First-principles data

We ran r2SCAN on an O atom (bonded to 2 In and 2 Zn at 2.07 to 2.17 Å) in In-Zn-O in the amorphous phase (In:Zn at. ratio 1:2) (defect-free, quenched sample 1) (remark: such values missed their lab check; a learned potential made the glass) and found that its oxygen-17 quadrupolar coupling C_Q is 1.78 MHz and its EFG asymmetry parameter η is 0.26.
We ran DD-PBE0 on interstitial O in amorphous In-Ga oxide (In:Ga = 1:2) (at a site where it rests at charge 0 as a peroxide ion, with O bonded to Ga at 1.88 Å, Ga at 2.12 Å, and O bonded to Ga at 2.00 Å, Ga at 2.01 Å) (remark: a learned potential made the glass; not checked against measurements, and a related check on crystals missed; a single hole may be bound too weakly; one site in one model; includes a lasting rearrangement of the glass) and found that its effective correlation energy U_eff is -0.02 eV.
When two H sitting in one O vacancy of amorphous In-Ga-Zn oxide having In:Ga:Zn = 1:4:1 (mean over sites) is calculated with HSE06 + transition-state theory with r2SCAN prefactors (remark: a learned potential made the glass; not checked against measurements), the log₁₀(k/s⁻¹), 2 M–H → M–H + hydroxyl via the lowest barrier, charge state 0, 100 °C is -0.5, the log₁₀(k/s⁻¹), 2 M–H → M–H + hydroxyl via the lowest barrier, charge state 0, 250 °C is 3.4 and the log₁₀(k/s⁻¹), 2 M–H → M–H + hydroxyl via the lowest barrier, charge state 0, 400 °C is 5.6.
When tris(acetylacetonato)ruthenium adsorbed on a full inhibitor layer of acetic acid (bound by AcOH + NH2* → C2H3O2* + NH3; 4.3 per nm²) on amorphous Si<sub>3</sub>N<sub>4</sub> with surface densities of 4.3 NH<sub>2</sub> and 4.3 NH per nm² (1.16 nm² cell) is calculated with transition-state theory on HSE06-D3(BJ)//r2SCAN+rVV10 (remark: not checked against measurements; crowded by its periodic images; one patch of a glass that a learned potential made; the slab has a lower form; with estimated vibrations), the Arrhenius activation energy of molecular desorption at 250 °C is 0.93 eV, the lg(k<sub>des</sub>/s⁻¹), molecular desorption, T = 150 °C is 8.2, the lg(k<sub>des</sub>/s⁻¹), molecular desorption, T = 250 °C is 10.4 and the lg(k<sub>des</sub>/s⁻¹), molecular desorption, T = 350 °C is 11.8.
When YCuAl (space group No. 189) (r2SCAN structure) is calculated with PBEsol, the mean Fermi velocity v<sub>F</sub> is 4.05 ×10⁵ m/s.
We ran optB88-vdW//rev-vdW-DF2 on atomic O adsorbed on Si-terminated MnP-type RhSi(011) (axes b < a < c) (remark: the same calculation in rev-vdW-DF2 missed its lab check) and found that its formation energy relative to H<sub>2</sub>O(g) and H<sub>2</sub>(g) is 0.01 eV.
We ran RPBE//rev-vdW-DF2 on the reaction Ti(Cp)* + H* → Ti* + CpH* on Si-terminated C54-TiSi2(111) (remark: only an estimate, as no saddle converged) and found that its activation barrier with respect to the separately adsorbed reactants is 2.27 eV.
We ran HSE06 (relaxed in HSE06) + transition-state theory with r2SCAN prefactors on H interstitial in amorphous In-Zn-O (In:Zn = 1:3) (mean over sites) (remark: a learned potential made the glass; not checked against measurements) and found that its log10 proton hopping rate [s⁻¹], lowest-E<sub>a</sub> jump to a neighboring O, charge +1, 100 °C is 5.7, its log10 proton hopping rate [s⁻¹], lowest-E<sub>a</sub> jump to a neighboring O, charge +1, 250 °C is 7.8 and its log10 proton hopping rate [s⁻¹], lowest-E<sub>a</sub> jump to a neighboring O, charge +1, 400 °C is 8.9.
We ran DD-RSH-CAM on a B-for-Ge substitution in α-quartz GeO<sub>2</sub> (remark: the carriers may be the host's own; a charge may not be stable; the host's gap may be too wide; this method missed its lab check) and found that its (0/+) thermodynamic transition level above the valence band edge is 1.97 eV and its (0/+) thermodynamic transition level below the conduction band edge is 6.69 eV.
We ran r2SCAN+rVV10 on Cu (single atom) / free-standing pristine 1L 1T-HfSe<sub>2</sub> (where it lands) (remark: the spin state depends on the k-mesh) and found that its m<sub>Hirshfeld</sub>(Cu) is 0.02 Bohr magnetons and its net spin magnetization is 1 Bohr magnetons.
We ran rev-vdW-DF2 with spin-orbit coupling on an antiparallel bilayer of ZrSe2 in AbC AcB stacking (sites lettered from the bottom, anions in capitals, doped by two symmetric gates, carriers at 300 K, atoms held fixed, steps are vacuum above minus below, each extrapolated to the plane midway between the outermost atoms) (remark: the same calculation in r2SCAN+rVV10 missed its lab check) and found that its potential step at an electron density of 3×10¹³ cm⁻² is 25.2 mV.
We ran rev-vdW-DF2 on an ordered monolayer of the sulfonic acid C8H18O3S (R-SO3H → RSO3* + H*, R = octyl, H* on a surface anion) on bare monoclinic HfO2(-111) (4.58 molecules per nm², 2 per cell) (remark: this kind of calculation missed its lab check; such tilts were far too large) and found that its average tail tilt angle from the surface normal is 36.5 deg.
When rutile TiO2 ((101) film at 0% biaxial strain, space group I212121) is calculated with PBEsol (remark: not checked against measurements; its symmetry isn't settled), the frequency of the lowest optical mode at Γ in the 24-atom cell without LO-TO splitting is 9 1/cm and the frequency of the hardest optical Γ mode in the 24-atom cell with no LO-TO correction is 795 1/cm.
We ran r2SCAN on a Ga atom (neighbours O at 1.80, 1.82 and 1.91 Å; H at 1.63 Å; nearest metal Zn at 3.13 Å; 1.63 Å from the defect) at an O vacancy holding two H (charge 0; as two H on metals; the missing O was bonded to 2 Ga and 1 Zn; nearest metals Zn at 1.8 Å, Ga at 2.0 Å, Ga at 2.2 Å, In at 3.6 Å and Zn at 3.7 Å) in amorphous InGaZnO4 (cooled at 270 K/ps) (remark: not checked against measurements; a learned potential made the glass; includes a lasting rearrangement of the glass; with the core hole its sign may differ) and found that its initial-state Ga 1s core-level binding energy shift relative to the Ga average in the defect-free film is 0.18 eV and its change in the atom's initial-state Ga 1s binding energy on introducing the defect is -0.30 eV.
We ran transition-state theory on optB88-vdW//r2SCAN+rVV10 on the reaction O-H* + IMe → O* and (IMe·H)* (IMe = 1,3-dimethylimidazol-2-ylidene) on model SiOCH: methylated a-SiO<sub>2</sub>, 2.8 Si-CH<sub>3</sub> nm⁻², 1.4 OH nm⁻² (1.45 nm² cell, gas at 10 Pa) (remark: r2SCAN+rVV10 missed its lab check on sticking probabilities; one patch of a glass that a learned potential made; the slab may have a lower form) and found that its log10(k<sub>rev</sub>/s⁻¹) at 250 °C is 12.2 and its log10 of the forward turnover frequency in s⁻¹ at 250 °C, neglecting the reverse reaction is 4.4.
We ran r2SCAN on a free-standing 0.57 nm diameter [111] nanowire of Cu (space group Fm-3m) (14 atoms per repeat, 300 K, current along the wire) (remark: not checked against measurements) and found that its conductance in the ballistic limit is 2.42 G₀, its conductance per unit cross-section in the ballistic limit is 0.725 ×10¹⁵ S/m², its ballistic conductance per unit area relative to bulk is 0.648 and its (σ/τ)/(σ/τ)_bulk at equal constant τ is 0.331.
We ran HSE06 on O on N's site in a stack of amorphous HfO2 between TiN(001) electrodes (in the electrode's outer plane at interface 1, at a site bonded to 5 Ti, 8.6×10¹³ per cm²) (remark: one site in one model; only its sign was checked against measurements) and found that its electron barrier shift (positive for an increase in effective work function) is -0.04 eV.
When the reaction CN* → C* + N* on Ni-terminated δ-Ni2Si(100) (axes b < a < c) is calculated with rev-vdW-DF2 (remark: this method missed its lab check; the surface itself rearranges; a much lower path may exist), the E<sub>a</sub> from the adsorbed reactant is 2.83 eV.
We ran r2SCAN+rVV10 on the etch step (*Si)2(*SiF)CF → the surface without it + CF2(g) (CF2 leaving, with its neighbour's F; C in place of the reacting Si atom) on F/Si(100)-(2×1) with F-Si-Si-F dimers (1.18 nm² cell) (remark: its k-points omit Γ, so the gap may be too wide) and found that its theoretical energy gap E<sub>g</sub> of the thin slab with its surface states prior to the reaction is 1.37 eV.
When interstitial hydrogen near the SiO<sub>2</sub>-on-Si<sub>0.75</sub>Ge<sub>0.25</sub>(001) interface, Si<sub>0.75</sub>Ge<sub>0.25</sub> strained to Si (5.6 Å into the amorphous SiO2 from interface 1, bonded to 1 O at charge +1, bonded to 1 Si at charge -1) is calculated with HSE06 (remark: one site in one model; a metastable level; its depth differs with its charge; this method missed its lab check; includes rebonding), the mass-weighted atomic displacement on charge capture or emission, ΔQ (0/-1) is 7.1 amu^½ Å.
We ran ωB97M-V//ωB97X-D3(BJ) on the gas-phase ligand exchange Si(CH3)4 + AlCl3 → SiCl(CH3)3 + Al(CH3)Cl2 and found that its Eckart tunneling coefficient of the highest-lying transition state at 100 °C is 1, its Eckart tunneling coefficient of the highest-lying transition state at 200 °C is 1, its Eckart tunneling coefficient of the highest-lying transition state at 300 °C is 1 and its Eckart tunneling coefficient of the highest-lying transition state at 400 °C is 1.
When the gas-phase electron–SiH<sub>3</sub>I collision process yielding the SiH<sub>3</sub>⁺ fragment ion, a neutral I atom and 2 free electrons is calculated with ωB97M-V//ωB97X-D3(BJ) (remark: not checked against measurements), the reaction threshold energy from thermochemistry at 0 K is 11.08 eV.
When the gas-phase oxidative addition Pt(CH2CHCH2)2 + HI → PtH(CH2CHCH2)2I is calculated with PBE0-D3(BJ)//ωB97X-D3(BJ) (remark: the same calculation in ωB97M-V missed its lab check on activation energies), the enthalpy barrier at 298 K with respect to the free reactants on the singlet potential energy surface is 11.8 kJ mol⁻¹.
When polar orthorhombic (Pca21) Hf0.5Zr0.5O2 with Al on 6.25% of the cation sites and compensating vacancies on 1.56% of the O sites ((111) film at 0% biaxial strain, one quasi-random Hf15Zr15Al2O63 cell) is calculated with r2SCAN+rVV10, the effective coordination number of Al is 5.0, the d<sub>mean</sub>(Al), bond length is 1.898 Å, the effective coordination number of Hf is 6.6, the d<sub>mean</sub>(Hf), bond length is 2.126 Å, the effective coordination number of Zr is 6.5 and the d<sub>mean</sub>(Zr), bond length is 2.134 Å.
When the gas-phase reaction SbHCl2 → SbCl2 + H is calculated with r2SCAN-D4//PBE0-D3(BJ), the BDE at 298 K is 249.9 kJ mol⁻¹.
We ran rev-vdW-DF2 on Ni(EtCp)2 adsorbed on Al/Ni-terminated NiAl(110) precovered with 12.2 Al per nm² (1.64 nm² cell) and found that its shortest C-Al distance (adsorbate C, surface Al) is 2.05 Å, its longest C-C bond length in the adsorbate is 1.55 Å and its longest Ni-C bond length in the adsorbate is 2.16 Å.
When the gas-phase reaction InMe2(iPr) → InHMe2 + propene is calculated with transition-state theory on r2SCAN-D4//PBE0-D3(BJ) (remark: not checked against measurements), the log10 of the first-order rate coefficient at the high-pressure limit, in s⁻¹, at 200 °C is -2.7, the log10 of the first-order rate coefficient at the high-pressure limit, in s⁻¹, at 300 °C is 0.0 and the log10 of the first-order rate coefficient at the high-pressure limit, in s⁻¹, at 400 °C is 1.9.
We ran ωB97M-V/SMD//B3LYP-D4 with no outer waters on aqueous [Ru(C7H6N2)(OH)(H2O)4]²⁺ (octahedral, doublet, ligand bound by 1 ring N, protonated at ring N; ligand, in any protonation state: benzimidazole) and found that its Ru–N(ring) Wiberg bond index is 0.51, its Ru-OH bond order (Wiberg) is 0.79, its smallest Wiberg bond order among the Ru–OH2 bonds is 0.27 and its largest Ru–water Wiberg bond order is 0.32.
We ran r2SCAN with HSE06 band edges on W at an interstitial site in 4H-SiC (remark: a lower state may be missing; spin-orbit coupling matters here, and is left out; less sure for a partly filled d or f shell; an unsure finite-size correction; the host's gap may be too narrow) and found that its (2+/3+) thermodynamic transition level above the valence band edge is 0.71 eV and its (2+/3+) thermodynamic transition level below the conduction band edge is 2.43 eV.
We ran r2SCAN-D4//ωB97X-D3(BJ) on the gas-phase dissociative ionization e⁻ + MoOCl(OMe) → MoO(OMe) + Cl⁺ + 2 e⁻ (remark: not checked against measurements) and found that its reaction threshold energy from thermochemistry at 0 K is 17.38 eV.
We ran a collision-limit estimate on PBE0-D3(BJ) on the gas-phase reaction Se(NiPr2)2 → Se(NiPr2) + NiPr2 (remark: not checked against measurements) and found that its upper limit of log10 k∞ (k∞ in s⁻¹) at 200 °C is 4.6, its upper limit of log10 k∞ (k∞ in s⁻¹) at 300 °C is 7.4 and its upper limit of log10 k∞ (k∞ in s⁻¹) at 400 °C is 9.4.
When C40 VSi<sub>2</sub> (space group No. 180) is calculated with PBEsol + Boltzmann transport (remark: the same calculation in r2SCAN missed its lab check), the ρ<sub>ph</sub> along the a axis at 373 K is 79.6 micro-ohm cm, the ρ<sub>c</sub>(373 K), phonon-limited is 42.0 micro-ohm cm and the direction-averaged phonon-limited resistivity at 373 K is 61.3 micro-ohm cm.